First-principles data

Task: estimate the GGA-PBEsol result for a neutral missing O atom (site 2 of 2) in SrTiO₃ (strontium titanium trioxide) (space group Amm2) (30-atom cell) (remark: doubtful: the moment doesn't fit the electron count, so bands are partly filled on this k-mesh).
Answer: total spin moment per cell 1.084 Bohr magnetons and largest single-site spin moment (m_max) 0.128 Bohr magnetons

Q: What does GGA-PBE give for a 2D sheet of GeSe (germanium(II) selenide)?
A: The CBM depth below vacuum is 3.40 eV.

Task: estimate the GGA-PBE result for the (010) facet of zirconium tungsten ruthenium silicide (Zr₃WRu₂Si₃) (space group Amm2) (11.8 Å film) (remark: doubtful: it includes the strain energy of another functional's geometry).
Answer: surface energy per unit area 2.48 J/m2

Task: estimate the r²SCAN result for a neutral missing Pt atom (next to 12 Pt) in intermetallic OsPt₄ (space group R3̄m) (35-atom cell).
Answer: electronic DOS in a window of about ±0.4 eV centered on the Fermi energy 1.077 states/eV per atom

Task: estimate the r²SCAN+rVV10 result for I₂N₂Pd₃Y (space group Cc).
Answer: electronic DOS in a window of about ±0.4 eV centered on the Fermi energy 0.355 states/eV per atom

Q: What does AM05 give for the (112̄0) facet of CdHgSeTe (space group R3m) (8.9 Å film)?
A: The valence band maximum below the vacuum level is 5.24 eV.

Task: estimate the HSE06@PBE result for a (100) film of Mg2Ge3O8 (about 10 Å thick (on the ordered crystal's own axes)).
Answer: calculated Eg 4.95 eV

Task: estimate the LDA result for GeO₃Si (space group R3̄).
Answer: electron effective mass 0.96 m₀